Computed values

Calculations on RuW (space group P-6m2) with vdW-DF-C09 (remark: without LO-TO splitting) yield a highest-frequency Γ mode without LO–TO splitting of 175 cm-1.